monoclinic YNiAu(001) surface (P2_1/c), film thickness 13.7 Å / HSE12s / electronic density of states near the Fermi level (within about 0.2 eV): 0.500 states/eV per atom
hexagonal Zr3Rh2NiGa3 (P-62m) / DFT-LDA (remark: doubtful: it includes the strain energy of another functional's geometry) / formation energy from the elements: -0.8 eV/atom
monoclinic MoReS3Te (Pm), P_S defect (site 1 of 3), x_P = 16.7% / HSE06+D3(BJ) / electronic density of states near the Fermi level (within about 0.4 eV): 0.311 states/eV per atom
Pt2B (Fddd), (010) surface, 6.4 Å film / PET-MAD-S 1.6 (machine-learned potential) / surface energy γ: 1.6 J/m²